DFT results

formula, system, theory, remark, result
gas-phase reaction In(OMe)3 + NH3 → In(NH2)(OMe)2 + MeOH, -, CCSD(T)//PBE0-D3(BJ), not checked against measurements, reaction enthalpy at 298 K 8.8 kJ/mol
the gas-phase reaction Co(acac)2 → Co(acac)(CH3) + CH3C(O)CHCO, acac: acetylacetonate, ωB97M-V//PBE0-D3(BJ), not checked against measurements, reaction enthalpy at 298 K 302.0 kJ/mol
gas-phase reaction AsH2(iPr) → AsH3 + propene, -, CCSD(T)//PBE0-D3(BJ), not checked against measurements, reaction enthalpy at 298 K 88.0 kJ/mol
the gas-phase reaction MoOF4 → MoOF3 + F, -, CCSD(T)//PBE0-D3(BJ), -, reaction enthalpy at 298 K 422.3 kJ/mol
gas-phase reaction ZnH2 + H2S → ZnH(SH) + H2, -, r2SCAN-D4//PBE0-D3(BJ), not checked against measurements, reaction enthalpy at 298 K -88.5 kJ/mol
gas-phase reaction BCl2(NEtMe) → BHCl2 + MeN=CHMe, -, PBE0-D3(BJ), not checked against measurements, reaction enthalpy at 298 K 219.2 kJ/mol; reaction entropy at 298 K and 1 bar 171 J/(mol K)
gas-phase reaction Al(CH3CH2CH2CH2)(CH3)2 → Al(C2H4)(CH3)2 + C2H5, -, ωB97M-V//PBE0-D3(BJ), not checked against measurements, reaction enthalpy at 298 K 315.4 kJ/mol
gas-phase reaction InI3 + H2S → InI2(SH) + HI, -, ωB97M-V//PBE0-D3(BJ), not checked against measurements, reaction enthalpy at 298 K 50.1 kJ/mol; Gibbs energy of reaction at 298 K and 1 bar 47 kJ/mol; Gibbs energy of reaction at 500 K and 1 bar 44 kJ/mol; Gibbs energy of reaction at 700 K and 1 bar 41 kJ/mol
gas-phase protolysis Al(N(CH3)2)3 + HCl → Al(N(CH3)2)2Cl + HN(CH3)2, -, r2SCAN-D4//ωB97X-D3(BJ), -, reaction enthalpy at 298 K -82.5 kJ/mol
gas-phase reaction CH3CH2SH + SiH(NH2)3 → H2 + Si(NH2)3(SCH2CH3), second reactant: a molecular model of a hydride on nitride; surface modeled: silicon nitride, r2SCAN-D4//ωB97X-D3(BJ), not checked against measurements, reaction enthalpy at 298 K -61.7 kJ/mol
gas-phase reaction Al(CH3CH(CH2)CH3)2(CH3O) → Al(CH3CH(CH2)CH3)(CH3O)(CH3) + CH3CHCH2, -, rev-vdW-DF2//PBE0-D3(BJ), the same calculation in ωB97M-V missed its lab check, reaction enthalpy at 298 K 71.8 kJ/mol
gas-phase reaction Mn(acac)2 + H2O → Mn(OH)(acac) + Hacac, acac: acetylacetonato, PBE0-D3(BJ), not checked against measurements, reaction enthalpy at 298 K 102.2 kJ/mol; reaction entropy at 298 K and 1 bar 57 J/(mol K)
gas-phase protolysis Cu(Me-amd) + CH3OH → Cu(CH3O) + HMe-amd, "HMe-amd: N,N'-dimethylacetamidine, Me-amd: N,N'-dimethylacetamidinate", PBE0-D3(BJ)//ωB97X-D3(BJ), the same calculation in ωB97M-V missed its lab check on transition metals' reaction enthalpies, reaction enthalpy at 298 K 53.5 kJ/mol
gas-phase reaction MnCp2 + NH3 → MnCp(NH2) + CpH, -, CCSD(T)//PBE0-D3(BJ), not checked against measurements; a ground state's spin is unsure, reaction enthalpy at 298 K 75.9 kJ/mol
gas-phase reaction ZnCl(NHEt) → ZnHCl + HN=CHMe, -, r2SCAN-D4//PBE0-D3(BJ), not checked against measurements, reaction enthalpy at 298 K 92.0 kJ/mol
the gas-phase reaction Ga(nPr)3 → GaH(nPr)2 + propene, -, ωB97M(2)//PBE0-D3(BJ), not checked against measurements, reaction enthalpy at 298 K 106.0 kJ/mol
gas-phase reaction Al(CH3CH(CH2)CH3)2(hfac) → AlH(CH3CH(CH2)CH3)(hfac) + CH3C(CH2)CH3, hfac: hexafluoroacetylacetonate, RPBE//PBE0-D3(BJ), not checked against measurements, reaction enthalpy at 298 K 57.2 kJ/mol
the gas-phase reaction Mo(NMe2)6 + NH3 → Mo(NH2)(NMe2)5 + HNMe2, -, r2SCAN-D4//PBE0-D3(BJ), not checked against measurements, reaction enthalpy at 298 K 18.5 kJ/mol
gas-phase reaction MoF6 + Si(NH2)(OSiH3)3 → Mo(NH2)F5 + SiF(OSiH3)3, second reactant: a molecular model of an amino group on oxide; surface modeled: silicon oxynitride, PBE0-D3(BJ)//ωB97X-D3(BJ), not checked against measurements, reaction enthalpy at 298 K -55.2 kJ/mol
gas-phase reaction CH2CHC(O)CHCHCCH → CHCCHCHCO + CH2CH, -, rev-vdW-DF2//PBE0-D3(BJ), not checked against measurements, reaction enthalpy at 298 K 345.0 kJ/mol
gas-phase reaction CoH(PF3)4 → Co(PF3)4 + H, -, optB88-vdW//PBE0-D3(BJ), not checked against measurements, reaction enthalpy at 298 K 297.6 kJ/mol
the gas-phase ligand exchange SiH2Cl2 + SiH2I2 → SiHCl2I + SiH3I, -, PW6B95-D3(BJ)//ωB97X-D3(BJ), not checked against measurements, reaction enthalpy at 298 K 1.6 kJ/mol
vapor-phase abstraction reaction of AlH(CH₃)₂ with oxygen atoms producing Al(CH₃)₂ and OH, -, PW6B95-D3(BJ)//ωB97X-D3(BJ), -, reaction enthalpy at 298 K -75.9 kJ/mol
gas-phase reaction Si(nPr)(OMe)3 → SiH(OMe)3 + propene, -, CCSD(T)//PBE0-D3(BJ), not checked against measurements, reaction enthalpy at 298 K 121.9 kJ/mol